Computed values

Bi7SbTe12 (space group R3m)
functional: hybrid DFT (HSE06)
remark: doubtful: it includes the strain energy of another functional's geometry
ΔH_mix relative to Bi2Te3 (R-3m) and Sb2Te3 (R-3m): 0.001 meV per atom

Bi3SbTe6 (space group No. 6)
functional: DFT (LDA)
remark: doubtful: it includes the strain energy of another functional's geometry
ΔH_mix relative to Bi2Te3 (R-3m) and Sb2Te3 (R-3m): 1.427 meV per atom

BiSbTe3 (space group No. 10)
functional: revPBE+D3(BJ)
remark: doubtful: it includes the strain energy of another functional's geometry
ΔH_mix relative to Bi2Te3 (R-3m) and Sb2Te3 (R-3m): 2.553 meV per atom